Computed values

With r2SCAN+U, we obtain for Mg₂Mn₂Ta₂O₉ [P3̄c1, No. 165] (T = 600 K) a median free path (heat carriers) of 22 nm, a median speed (heat carriers) of 3.1 km/s and a median lifetime (heat carriers) of 5.3 ps.
Calculations on Cs₅GeAs₃ [Pnma, No. 62] (T = 300 K) with r2SCAN+rVV10 yield a median free path (heat carriers) of 9.5 nm, a median speed (heat carriers) of 1.2 km/s and a median lifetime (heat carriers) of 7.1 ps.